DFT results

formula & space group & case & theory & remark & result \\
\hline
In4AlAs5 & I-4 & (100) surface, 14.2 Å film & DFT-PBEsol & - & calculated Eg (direct) 0.803 eV \\
Ti8Nb2CrSb5 & C2 & Sn substituting for Sb (next to 2 Nb and 8 Ti), 1 in 10 & hybrid DFT (HSE06) & - & N(E) within ~0.4 eV of EF 0.582 states/eV per atom \\
Ti3RhCo4Ir4 & P2/m & - & mBEEF & doubtful: it includes the strain energy of another functional's geometry & enthalpy of formation -0.58 eV atom⁻¹ \\
SrPd2Bi & R-3m & neutral Pd interstitial, 32-atom cell, from the pure elements & r2SCAN+SOC & doubtful: it includes the strain energy of another functional's geometry & formation enthalpy -0.23 eV \\
trigonal niobium hemicarbide & P-3m1, trigonal & Sr_Nb center, 1/18 substitution & DFT (r2SCAN) & - & a-axis length 3.164 Å; c lattice constant 5.011 Å; mean distance between the dopant and its 3 nearest neighbours 2.496 Å; volume change per atom 2.607 % \\
triclinic CdZn3Hg2S2Se4 & P1, triclinic & - & DFT (LDA) & doubtful: it includes the strain energy of another functional's geometry & enthalpy of formation -0.51 eV atom⁻¹ \\
tetragonal MoTiNb2C4 (100) surface & I-4m2, tetragonal & 6.6 Å thick film & r2SCAN+D3(BJ)-ATM & - & E_vac − EF 3.66 eV \\
tetragonal Ni2PtFeMn2 & P4mm, tetragonal & - & EV93 & - & magnetic moment 2.04 Bohr magnetons per atom \\
monoclinic Cu4Ru2La3 (010) surface & C2/m, monoclinic & 4.2 Å thick film & hybrid DFT (HSE06) & - & calculated band-gap energy 0.00 eV \\
orthorhombic silver(III) fluoride (100) surface & Pnma, orthorhombic & 8.6 Å thick film & DFT (r2SCAN) & doubtful: it includes the strain energy of another functional's geometry & surface formation energy 0.42 J m-2 \\
cubic ZnCa (110) surface & Pm-3m, cubic & 10.2 Å thick film & hybrid DFT (HSE06) & - & calculated band-gap energy 0.00 eV \\
tetragonal Al4PtGe (101) surface & P4/mmm, tetragonal & 3.4 Å thick film & MS1 & - & E_vac − EF 4.08 eV \\
Cu3Au-type Ir3Ti & - & W_Ti center, 1/8 substitution & DFT (r2SCAN) & - & a-axis length 3.853 Å; mean distance between the dopant and its 12 nearest neighbours 2.713 Å; volume change per atom 0.165 % \\
tetragonal Ga5FeRu4 & P4/mmm, tetragonal & - & PBEsol+DMFT & - & largest paramagnetic-state d-shell local moment at long times 1.224 μ_B; largest instantaneous d-shell magnetic moment 2.045 μ_B; m*/m_band 1.726 \\
triclinic PtSn2NbTe2Se6 & P-1, triclinic & - & rev-vdW-DF2 & - & enthalpy of formation -0.35 eV atom⁻¹ \\
cubic WSTe (001) surface & F-43m, cubic & 15.2 Å thick film & DFT-PBEsol & - & N(E) within ~0.2 eV of EF 0.689 states/eV per atom \\
monoclinic WMnB4 & P21/m, monoclinic & - & DFT (r2SCAN) & - & average volume per atom 8.8 Å³ per atom \\
tetragonal Sn2Ni4Sr (101) surface & I4/mcm, tetragonal & 13.7 Å thick film & SevenNet-l3i5 (machine-learned potential) & - & surface formation energy 0.97 J m-2 \\
rhombohedral BiAlS2 (11-20) surface & R-3m, rhombohedral & 7.0 Å thick film & HISS & - & calculated band-gap energy 0.64 eV \\
cubic Ni3Sb & Pm-3n, cubic & - & PBEsol+DMFT & - & largest paramagnetic-state d-shell local moment at long times 0.116 μ_B; largest instantaneous d-shell magnetic moment 0.973 μ_B \\
Pd12Zn3Bi & P4/mmm & Cu substituting for Zn (site 2 of 2), 1 in 6 & PET-MAD-S 1.6 (machine-learned potential) & - & energy of substitution 1.13 eV \\
orthorhombic ZrCa2O4 & Pbam, orthorhombic & - & DFT (LDA) & doubtful: it includes the strain energy of another functional's geometry & enthalpy of formation -3.65 eV atom⁻¹ \\
orthorhombic AlHgCdAgS4 & Ama2, orthorhombic & - & r2SCAN+D3(BJ) & doubtful: it includes the strain energy of another functional's geometry & energy of mixing ΔE_mix (reference states: AgCd2AlS4 and AgHg2AlS4, both in space group Ama2) -3.272 meV per atom \\
cubic CuRh2Si & Fm-3m, cubic & - & HSE12s & - & N(E) within ~0.4 eV of EF 0.247 states/eV per atom \\